Computed values

At the rev-vdW-DF2 level, the dissociation of cyclo[C(CH3)(SiI)CHCHCHCH]* into cyclo[C(CH3)(Si)CHCHCHCH]* and I* on Sc/Si-terminated ScSi(010) (c < a < b setting) (remark: not checked against measurements) shows a reaction energy (each species adsorbed separately) of -2.49 eV.
According to transition-state theory on r2SCAN+rVV10, the reaction Al-O + H2 → Al-H + H-O of one molecule with one Al-O bond in a-Al2SiO5 (one typical reaction site, bond length 1.87 Å, first shell of the attacked Al: 5 O, of the leaving O: 4 Al at 84°, 123° and 138° to the bond) (remark: not checked against measurements; a learned potential made the glass; the search is unsure in glasses with a metal; no tunnelling or back reaction) has a log10 of the rate constant in s⁻¹ (once the molecule is beside the bond, 400 °C) of -7.1, a log10 of the rate per bond in s⁻¹ (in equilibrium with the gas at 1 bar, 400 °C) of -15.6, a log10 of the rate constant in s⁻¹ (once the molecule is beside the bond, 900 °C) of 1.1 and a log10 of the rate per bond in s⁻¹ (in equilibrium with the gas at 1 bar, 900 °C) of -6.3.
At the r2SCAN on r2SCAN+rVV10 geometries level, an O atom (in CrHO3; bonded to H and Cr; accepting an H bond from O, donating an H bond to O) of the adsorbed product of the step O-CrO2Cl* + H2O → O-CrO2(OH)* + HCl (earlier: CrO2Cl2 binds at O-H and loses Cl as HCl) on α-cristobalite SiO2(101) with 4.9 single silanols per nm² (coverage 0.61 per nm²) (remark: the product may have lower forms; less sure, as electrons probably drifted into a level that the hole pulls down) shows a Bader charge of O (with the core hole, counting its charge) of -0.73 e and an adsorbate's gain of Bader electrons with the core hole (which overstates the charge transfer) of 0.26.
According to RPBE//rev-vdW-DF2, the reaction cyclo[C(CH3)CH(O)CHCHCH]* → cyclo[C(CH3)CH(O)CHCCH]* + H* on Ir(100) has an activation barrier from the adsorbed reactant of 0.92 eV.
At the transition-state theory on r2SCAN+rVV10 level, the reaction Si-O + HBr → Si-Br + H-O of one molecule with one Si-O bond in amorphous Si40O40N18C10H14 cell representing SiOCN with 11 at.% H (for cleavage of one 1.63 Å bond selected for a low transition-state energy, where the attacked Si has 4 O neighbors and the departing O has 2 Si neighbors, with an Si–O–Si angle of 156°) (remark: not checked against measurements; the glass is a bond-switching model; no tunnelling or back reaction) shows a log10 of the prefactor in s⁻¹ (including the zero-point term, 900 °C) of 11.2.
At the r²SCAN level, a neutral missing cobalt atom in CoTi (No. 221) (Δμ_Co = 0 relative to the pure element) (remark: not checked against measurements; run without spin, though r2SCAN and PBEsol would make the crystal ferromagnetic) shows a defect formation energy of 0.80 eV.
According to r²SCAN, the recoil ejection of SiBr from the surface of hydrogen-terminated silicon (111) surface (one H per topmost atom) after replacing 7.8 hydrogen atoms per square nanometer with bromine (center-of-mass impulse on SiBr along the outward normal, with its Si atom 2.23 Å below the highest atom and 3 Si-Si bonds to the substrate, cell area 1.15 nm², T = 0 K) (remark: Bader's method divides the host's own bonds unreliably) has a Bader charge of the kicked Si (before the kick) of 0.67 e and a mean Bader charge of the Si bonded to it (before the kick) of 0.01 e.
According to HSE06 ΔSCF, an added C atom (bonded to 3 O at 1.26 to 1.30 Å; 0.2 Å into the amorphous In3GaZn2O8 from the interface) at C on O's site with added H (charge +7; 0.6 Å into the amorphous In3GaZn2O8 from the interface) in a stack of amorphous Al2O3 on an amorphous In3GaZn2O8 substrate (remark: atoms' shifts narrowly missed their lab check; one small model of the interface; includes a wider rearrangement of the stack; an unsure alignment; atoms move off their sites) has a core-level C 1s binding energy (from the valence band maximum of amorphous In3GaZn2O8, calibrated to one measured line) of 288.58 eV.
At the optB88-vdW//rev-vdW-DF2 level, the reaction C2H6* → C2H5* + H* on Al-terminated NiAl(100) (remark: not checked against measurements) shows a reaction energy (each species adsorbed separately) of -0.69 eV.
According to r2SCAN ΔSCF on HSE06 geometries, an O atom (bonded to 3 Si at 1.76 to 1.86 Å; 3.6 Å from the defect's centre; 3.5 Å into the amorphous SiO2 from the interface) at an O vacancy (charge +2; 2.0 Å into the amorphous SiO2 from the interface) in a stack of SiO2 on (11-20) 4H-SiC (remark: atoms' shifts narrowly missed their lab check; one small model of the interface; atoms move off their sites) has a core-level O 1s binding-energy shift (relative to the mean line inside the amorphous SiO2 without the defect) of 2.81 eV.
At the HSE06 level, platinum replacing gallium in cubic gallium(III) phosphide shows a zero phonon line (electron capture at charge 0) of 1.43 eV, a relaxation energy (electron capture at charge 0) of 0.15 eV, a mean phonon energy (electron capture at charge 0) of 36 meV, a lower bound on the Huang Rhys factor (electron capture at charge 0) of 4.2, a classical barrier to nonradiative capture (electron capture at charge 0) of 2.77 eV and an emission peak if radiative (electron capture at charge 0) of 1.29 eV.
According to ωB97M-V//r2SCAN+rVV10, the ligand transfer F* + TiCl4 → Cl* + TiFCl3, which hands Cl to a top Hf atom (originally bonded to 5 F and 3 O; already with 2 Cl in place of as many F; already 2.8 Å from its original site) on F-covered monoclinic HfO2(-111), 18.3 F atoms/nm² (in-plane supercell area: 1.31 nm2) (remark: r2SCAN+rVV10 missed its lab check on barriers; a higher saddle may lie on the way; a ligand has nearly transferred in the adsorbed state; a lower path may exist; the barrier may be largely the molecule's release from another site; the starting surface has a lower form; the surface is metastable, as it has a lower form) has an activation barrier (from the adsorbed state) of 1.60 eV.
According to r2SCAN+rVV10, cadmium replacing aluminum in ordered AlSb0.5As0.5 (No. 115) (ordered alloy) has a unpaired electrons (charge 0) of 1 and a unpaired electrons (charge -1) of 0.0.
At the HSE06 ΔSCF on r2SCAN+rVV10 geometries level, a W atom (in F6W; bonded to 6 F, and to O of the surface) of reacted WF6 (turned into F6OW (with O from the slab, on Al)) on (OH + H)/AlN(10-10) (one Al-OH bond per top Al, one N-H bond per top N) (at a coverage of 1.08/nm²) (remark: not checked against measurements; the surface is metastable, as it has a lower form; other products may be lower; less sure, as electrons probably drifted into a level that the hole pulls down; less sure for a transition metal in a compound) shows a core-level W 4f7/2 binding-energy shift (relative to W bonded to 6 F in gaseous WF6) of -3.79 eV.
According to r2SCAN+rVV10, wz-AlN:Zn,Hf with 8.33% Zn and 8.33% Hf as percentages of all cation sites (ε = -2% (biaxial), (0001) film, Al40Zn4Hf4N48 SQS supercell, collective wurtzite-to-wurtzite inversion via the layered-hexagonal geometry) has a volume per cation site (at the transition state) of 19.37 Å³, a c/a ratio (at the transition state) of 1.504 and a calculated band gap (at the transition state) of 2.56 eV.
At the r2SCAN on HSE06 geometries level, Pt on Si's site in 3C-SiC (F-43m) (3C polytype, charge +1, spin 1/2, about C1 symmetry, nucleus: C with 4 Si at 1.88 to 1.89 Å, 4.76 Å from the atom with the most spin, mean of 2 alike) (remark: in a test radical the isotropic part was over 25% off the all-electron value) shows an isotropic ¹³C hyperfine coupling a of 19.9 MHz and an axial ¹³C hyperfine coupling b (A∥ = a + 2b) of 2.99 MHz.
At the rev-vdW-DF2//r2SCAN+rVV10 level, the etch step (*N)2SiF2 + HF(g) + H2O(g) → (*N)SiF3 + *NH + H2O(g) (HF breaking the Si-N back bond, with H2O as the proton's relay; once the site has reacted with 1 HF) on a-Si3N4 (NH2 areal density = 4.3 nm⁻², NH areal density = 4.3 nm⁻²) (cleavage of the 1.73 Å bond of the Si initially coordinated by F at 1.59 and 1.61 Å and N at 1.73 and 1.75 Å, cell area 1.16 nm²) (remark: r2SCAN+rVV10 missed its lab check on barriers; a proton is already shared or passed in the adsorbed state; its edge-sharing tetrahedra may be unusually reactive; one patch of a glass that a learned potential made; one site of one small amorphous model; the surface is metastable, as it has a lower form) shows an activation barrier (from the adsorbed state) of 1.40 eV.
According to DD-r2SCAN, nitrogen in an interstitial position in m-zirconium oxide (total spin moment of 1 μB in the +4 charge state and 0 μB in the +3 charge state, with a metastable structure in the +4 charge state) (remark: one charge is never the lowest (negative U); from an extrapolated curve; such values missed their lab check) has a relaxation energy (charge +4, from the geometry of charge +3) of 1.19 eV and a Huang Rhys factor (charge +4, from the geometry of charge +3) of 30.
According to harmonic transition-state theory on r2SCAN+rVV10//rev-vdW-DF2, the reaction Ni(dmap)2* → Ni(dmap)* + dmap* on Ni/Si-terminated NiSi(111) precovered with 3.9 I per nm² (1.54 nm² cell, dmap: 1-dimethylamino-2-propoxide) (remark: the same calculation in rev-vdW-DF2 missed its lab check on clean surfaces' barriers; any barrier to entering the layer is left out; may be too fast, as any rise to the separated fragments isn't counted) has a log10 of the reaction probability per collision from the gas (300 °C, if the layer doesn't block it) of 0.0.
According to r2SCAN on HSE06 geometries, hydrogen in an interstitial position next to silicon replacing boron in h-boron nitride (No. 194) (at the measured lattice, charge +1, spin 1/2, about Cs symmetry, nucleus: B with 3 N at 1.42 to 1.47 Å, 2.65 Å from the atom with the most spin, mean of 2 alike) (remark: this charge is never the stable one; in a test radical the isotropic part was over 25% off the all-electron value) has an isotropic ¹¹B hyperfine coupling a of -0.71 MHz and an axial ¹¹B hyperfine coupling b (A∥ = a + 2b) of 0.65 MHz.
According to HSE06 on r2SCAN geometries, an O atom (neighbours Zn at 1.99 Å (which has 4 O), Zn at 2.02 Å (4 O), In at 2.11 Å (3 O), In at 2.19 Å (6 O); 3.36 Å from the defect) at an O vacancy holding one H (charge 0; as H on metal; the missing O was bonded to 2 In and 2 Zn; nearest metals In at 1.7 Å, In at 2.1 Å, Zn at 2.5 Å, Zn at 2.7 Å and Zn at 2.9 Å) in a-InGaZnO (In:Ga:Zn = 5:1:6) (remark: a learned potential made the glass; it may ionize in a larger cell; this form is never the stable one in HSE06) has a net s spin on the atom (in its PAW sphere) of 0.005 electrons and a net p spin on the atom (in its PAW sphere) of 0.058 electrons.
At the transition-state theory with Eckart tunneling on CCSD(T)//ωB97X-D3(BJ) level, the protonolysis reaction SnCl4(g) + CH3CH2OH(g) → Sn(CH3CH2O)Cl3(g) + HCl(g) (remark: the same calculation in ωB97M-V missed its lab check on rates; its basis overbinds saddles with such heavy atoms, so the barrier is probably too low) shows a log10 of the rate constant in cm³ molecule⁻¹ s⁻¹ (100 °C, high-pressure limit) of -20.4, a log10 of the rate constant in cm³ molecule⁻¹ s⁻¹ (200 °C, high-pressure limit) of -19.1, a log10 of the rate constant in cm³ molecule⁻¹ s⁻¹ (300 °C, high-pressure limit) of -18.3 and a log10 of the rate constant in cm³ molecule⁻¹ s⁻¹ (400 °C, high-pressure limit) of -17.7.
According to LAK on r2SCAN geometries, an O atom (bonded to 2 Ga and 1 Zn; 3.62 Å from the defect) at an O vacancy (charge 0; the missing O was bonded to 2 Ga and 1 Zn; nearest metals Ga at 1.5 Å, Ga at 1.6 Å, Zn at 2.4 Å, Zn at 3.1 Å and Ga at 3.2 Å) in amorphous gallium-zinc oxide (2:1 Ga:Zn) (remark: such values missed their lab check; a learned potential made the glass) has a quadrupole coupling C_Q of ¹⁷O of 5.52 MHz.
According to PBEsol ΔSCF on r2SCAN+rVV10 geometries, an F atom (in F5W; bonded to W; F-W 1.90 Å; one of 2 alike) of the adsorbed product of the step O-H* + WF6 → O-WF5* + HF on (0001)-oriented hexagonal La2O3 with a hydroxylated surface carrying 10.0 OH sites per nm² (at a coverage of 0.83/nm²) (remark: not checked against measurements; one of several forms of this termination; the surface is metastable, as it has a lower form; the product may have lower forms; a little less sure, as it converged slowly) has a core-level F 1s binding-energy shift (relative to F bonded to W in gaseous WF6) of -5.59 eV.